Simulation summary

ordered InSe0.75S0.25 (space group P63mc) by r2SCAN+rVV10 -> mean atomic volume 28.7 A^3/atom
SrZn2As2 (space group P-3m1) by r2SCAN meta-GGA -> mean atomic volume 22.4 A^3/atom